At the r2SCAN with HSE06 band edges level, the point defect As(i) in rhombohedral perovskite LAO (remark: a lower state may be missing; the guest may have taken a host atom's site; r2SCAN misplaces the host's 4f levels; an unsure finite-size correction; the host's gap may be too narrow) shows a (3+/5+) CTL above the VBM of 1.60 eV and a (3+/5+) CTL below the CBM of 3.72 eV.
At the HSE06 hybrid DFT level, monoclinic (P21/c) HfO2 with La on 12.5% of the cation sites and compensating vacancies on 3.12% of the O sites, with the dopants filling adjacent cation planes in turn, normal to the polar phase's b axis (stress-free, Hf28La4O62 cell) (remark: not checked against measurements) shows a tr(ε∞)/3 of 4.23.
According to DD-PBE0 on HSE06 geometries, the Si(C)–Si(C) complex in 4H-silicon carbide (4H polytype, charge +1, spin 1/2, on the hexagonal site of C and the hexagonal site of C, about Cs symmetry, nucleus: Si with 4 C at 1.85 to 1.90 Å, 3.72 Å from the atom with the most spin, mean of 2 alike) has a Voronoi spin population of the atom of 0.005 electrons.
At the DFT (PBEsol) level, the band of the antisymmetric C-H stretch of CH3 bonded to N (the higher in wavenumber of 2 such; 2 modes per cell) at the reacting site before the step O-Hf(C5H5)(NMe2)(OH)* + H2O → O-Hf(C5H5)(OH)2* + HNMe2 (earlier: HfCp(NMe2)3 binds at O-H and loses NMe2 as HNMe2, then H2O replaces the grafted group's NMe2 with OH, releasing HNMe2) on α-cristobalite SiO2(101) with 4.9 single silanols per nm² (1.6 nm² cell) (remark: not checked against measurements) shows a surface-normal component of the infrared intensity per cell of 0.7 km/mol.
According to r2SCAN meta-GGA, the F(O)–La(Hf) complex in monoclinic hafnia (charge state 0, at the O site coordinated by 3 Hf at 2.04–2.14 Å) has a partial charge q from Bader analysis of one O atom 2.2 Å away from the defect center, the lower in signed value of 2 types there of -1.35 e, a q_Bader(O) for one atom 2.2 Å from the defect center (higher of 2 distinct values at this distance) of -1.29 e, an O Bader charge (one atom, 2.4 Å from the defect center) of -1.29 e, an O Bader charge (one atom, 2.6 Å from the defect center) of -1.34 e, a Hf Bader charge (one atom, 2.6 Å from the defect center) of 2.64 e and a Hf Bader charge (one atom, 2.8 Å from the defect center) of 2.66 e.
At the r2SCAN+rVV10 level, the reaction Si-Si + H2 → Si-H + H-Si of one molecule with one Si-Si bond in amorphous SiO_x (x = 1.5) in a supercell of composition Si44O66 (minimum over the sampled bonds of this type) (remark: this method missed its lab check on reaction energies; the glass is a bond-switching model) shows a ΔrE relative to the infinitely separated molecule and glass, negative if exoergic of -0.79 eV.
At the LAK on r2SCAN geometries level, an O atom (bonded to 4 In; 3.84 Å from the defect) at interstitial H (charge -1; as H on metal; nearest metals In at 1.8 Å, In at 1.9 Å, In at 2.1 Å, Zn at 3.1 Å and In at 3.4 Å) in amorphous In-Zn-O with In:Zn = 5:1 (remark: such values missed their lab check; a learned potential made the glass; the structure isn't a minimum in HSE06; usually not the lowest form at this charge) shows a ¹⁷O quadrupolar coupling constant C_Q of 3.17 MHz.
According to RPBE//r2SCAN+rVV10, the etch step (*N)2(*NH)Si(NH2) + HF(g) → (*N)(*NH)SiF(NH2) + *NH (HF breaking the Si-N back bond (to *N), with a neighbouring group of the surface as the proton's relay) on β-Si3N4(0001) with 6.0 × 10^14 cm⁻² NH2 and 6.0 × 10^14 cm⁻² NH (in-plane supercell area: 1.50 nm2) (remark: not checked against measurements) has a product energy with respect to the separated reactants of 0.09 eV and a reaction energy ΔE = E(product) − E(separated reactants), most favorable site found of 0.04 eV.